According to r²SCAN, an O vacancy with added N near the interface of amorphous HfO2 on amorphous SiO2 (2.7 Å into the amorphous HfO2 from interface 1) (remark: one site in one model; the same calculation in HSE06 missed its lab check) has a (+1/-1) charge transition level above the a-HfO2 VBM of 1.41 eV.